| compound | space group | functional | result |
|---|---|---|---|
| CaLaSb₂ | R-3m, #166 | r²SCAN | formation energy -1.18 eV per atom |
| MgNbAl2 | P4/mmm | PBEsol | volume 16.6 Å³ per atom |
| LaAsP₄ | P2₁/m, #11 | the study of doping limits (r2SCAN, against HSE06's band edges) | n-type doping limit below the conduction-band bottom -1.04 eV; p-type doping limit above the valence-band top -0.40 eV |
| Ba₃Hf₃O₆(BO₃)₂ | P-62m, #189 | r²SCAN | density 6.77 g/cm³; energy above competing phases 19 meV/atom; cohesive energy 7.00 eV/atom |
| TiVSbO₆ | P4₂nm, #102 | r2SCAN+U | largest atomic moment 1.51 μB; magnetisation 0.00 T; lead of parallel spins over the best other order -8 meV per magnetic atom |
| YB3O6 | Ibam | r²SCAN | volume 9.8 Å³ per atom |
| CoCuBe₂ (111) | P4/mmm, #123 | r²SCAN | surface energy 2.41 J/m² |
| Ba16CuAl6TaSb8S40 | Cm | HSEsol | formation energy -1.53 eV per atom |